Calculated properties

Task: estimate the LAK on r2SCAN geometries result for an O atom (bonded to 3 Ga; 2.55 Å from the defect) at interstitial H (charge -1; as H on metal; nearest metals Ga at 1.7 Å, Ga at 1.8 Å, Ga at 2.8 Å, Ga at 3.0 Å and Ga at 3.6 Å) in amorphous gallium zinc oxide with an atomic Ga:Zn ratio of 5:1 (remark: such values missed their lab check; a learned potential made the glass; usually not the lowest form at this charge; includes a lasting rearrangement of the glass).
Answer: quadrupole coupling C_Q of ¹⁷O 4.29 MHz

Task: estimate the HISS result for the N-decorated V_O near the interface between the (001) face of monoclinic HfO2 and amorphous SiO2 (0.6 Å deep in a-SiO2, measured from interface 1) (remark: one site in one model; the defect moves or rebonds away from this site; includes a wider rearrangement of the stack; the same calculation in HSE06 missed its lab check).
Answer: transition level above valence band of monoclinic HfO2 (+1/-1) 3.40 eV